Calculated properties

Compound & Space group & measured & Functional & Average electronic part of the relative permittivity & Directionally averaged long-wavelength refractive index & Birefringence (ne − no) \\
\hline
MgO & #216 & MgO (Fm-3m): electronic permittivity 2.95 (table mostly at 300 K), refractive index 1.74 (at 589 nm) & PBE & 3.030 & 1.741 & 0.000 \\